Calculated properties

[PBEsol] C6 Si1 Sn5 (space group P31m): K0 = 148 GPa
[PBEsol] Ru-Ni-Al compound RuNiAl2 (space group P4/mmm), (110) surface plane, 6.3 Å thick layer: mean nearest-neighbor separation = 2.492 Å, extent of the slab's atomic coordinates along the surface normal = 4.236 Å, closest atom–atom distance = 2.417 Å
[PBEsol] Sr-Hf-Ni-Bi compound SrHfNi2Bi2 (space group R3m): ΔHf = -0.45 eV/atom
[PET-MAD-S 1.6 (machine-learned potential)] C6 Si5 Sn1 (space group P3m1): single-crystal elastic constant C44 = 125.9 GPa
[PBEsol] WPtNi (space group Imm2), (100) surface, 5.4 Å film: vacuum work function = 5.00 eV
[r2SCAN] marcasite-type osmium diantimonide(100) slab, 6.0 Å thick layer: surface energy per unit area = 1.98 J/m²
[PET-MAD-S 1.6 (machine-learned potential)] Nb-W-Mo compound Nb2WMo2 (space group R-3m): ΔHf = -0.04 eV/atom
[HSE06@PBE] Cl1 Ge1 P1 Sn1 (space group Pmn21), two-dimensional (2D) nanosheet, 2-layer: computed lowest direct bandgap = 1.727 eV
[PET-OMAD-S (machine-learned potential)] Ga2 S1 Te2 (space group Cc): elastic Debye temperature θD = 172.2 K
[rev-vdW-DF2] S3 Se1 W2 (space group Pmn21), two-dimensional (2D) nanosheet, 1 layer thick (remark: doubtful): ionization energy = 5.53 eV
[PBEsol] C1 Ge1 Sn2(11-20) slab (space group R3m), 7.8 Å thick layer: electron affinity χ = 4.14 eV
[PET-OMat-S (machine-learned potential)] Pd2 S3 Te1(001) slab (space group P21), 18.6 Å thick layer (remark: doubtful: the cells may differ in a second way, such as a distortion that only some of them made, so their differences needn't come from the stated change): surface energy per unit area = -0.40 J/m²
[PBEsol] Hg2In (space group I4/mmm), (100) surface, 3.7 Å film: mean nearest-neighbor separation = 3.131 Å, extent of the slab's atomic coordinates along the surface normal = 2.291 Å, closest atom–atom distance = 3.120 Å
[PBE] NaO3Cl (space group P21/m), (001) surface, 18.7 Å film (remark: doubtful: it includes the strain energy of another functional's geometry): surface energy per unit area = 0.05 J/m²
[rigid-ion Morse (force field)] MgZnO2 (space group P4/mmm), (110) surface, 4.2 Å film: surface energy per unit area = 1.04 J/m²
[PBEsol] Fe-Co-Al compound Fe3Co2Al (space group P4/mmm), (110) surface plane, 7.9 Å thick layer: vacuum work function = 4.85 eV
[HSE06@PBE] Pb2 S1 Te1(11-20) slab (space group P3m1), 4.3 Å thick layer: ionization energy = 5.08 eV
[rev-vdW-DF2] NbWMo2S8 (niobium tungsten molybdenum sulfide) (space group Pmm2): cell length a = 3.211 Å, unit-cell edge length b = 12.17 Å, cell length c = 5.566 Å
[HSE06] Al4P3As (space group R3m), (11-20) surface, 5.9 Å film: electron affinity χ = 4.94 eV
[PBE] manganese phosphide(001) slab (space group Pnma), 8.7 Å thick layer (remark: doubtful): vacuum work function = 5.20 eV
[PBE] As3 Ga4 In2 Sb3 (space group P3m1): cell length a = 4.320 Å, cell length c = 21.36 Å
[PBEsol] InAlPAs (space group R3m), (11-20) surface, 4.1 Å film: mean nearest-neighbor separation = 2.395 Å, extent of the slab's atomic coordinates along the surface normal = 2.879 Å, closest atom–atom distance = 2.298 Å
[vdW-DF-C09] NbSn3S8 (space group P-3m1), sheet, 1 layer: computed energy gap = 0.00 eV
[PBE] C (space group Fd-3m), neutral C interstitial, 32-atom cell, from the pure elements: defect formation enthalpy ΔHf = 11.34 eV